Ba4 I2 Pd1 Se1 (space group P2/m, #10), neutral palladium interstitial, 32-atom supercell, referenced to the pure elements; MS1 (remark: doubtful: it includes the strain energy of another functional's geometry); defect formation energy: -0.29 eV
MgIrPtZn (space group F-43m), neutral N interstitial, 32-atom cell, from the pure elements; hybrid DFT (HSE06) (remark: doubtful: it includes the strain energy of another functional's geometry); defect formation energy: 3.64 eV
As4 Cu3 Mg1 Sr2 (space group P-4m2, #115), neutral vacant arsenic site (site 1 of 3), 40-atom supercell, referenced to the pure elements; PET-OMat-S (machine-learned potential); defect formation energy: 0.67 eV
Ge1 O8 Ti3 (space group P2, #3), neutral germanium-on-titanium antisite (site 3 of 3), 24-atom supercell, referenced to the pure elements; DFT (r2SCAN); defect formation energy: 4.89 eV
Ba1 Si6 (space group Cmcm, #63), neutral vacant silicon site (site 2 of 3), Si-rich case, periodic cell with 28 atoms; DFT (PBEsol) (remark: doubtful: it relaxed to a cell whose proportions differ from the given one's by over 8%); defect formation energy: 1.10 eV
Au3 Ga4 Pd1 Y2 (space group P-4m2, #115), neutral vacant gold site (4-fold site), 30-atom supercell, referenced to the pure elements; hybrid DFT (HSE06) (remark: doubtful: it includes the strain energy of another functional's geometry); defect formation energy: 0.61 eV
Sr2Cu4GeAs3 (space group P-4m2), neutral Cu vacancy (site 3 of 3), 30-atom cell, from the pure elements; hybrid DFT (HSE06) (remark: doubtful: it includes the strain energy of another functional's geometry); defect formation energy: 0.76 eV
Ga5N2As3 (space group C2), neutral Ga interstitial, 30-atom cell, from the pure elements; r2SCAN+D3(BJ) (remark: doubtful: it includes the strain energy of another functional's geometry); defect formation energy: 3.29 eV